Within DD-PBE0 on HSE06 geometries, a magnesium–scandium defect pair (Mg_Si–Sc_Si) in 4H-silicon carbide (4H polytype, charge +1, spin 2, on the hexagonal site of Si and the quasi-cubic site of Si, about Cs symmetry, nucleus: Sc with 5 C at 2.09 to 2.87 Å, part of the defect, 2.16 Å from the atom with the most spin) (remark: not checked against measurements; the ground state is unsure; the sign means little, as η is near 1) is found to have an eQV_zz/h at the ⁴⁵Sc nucleus of 17.3 MHz.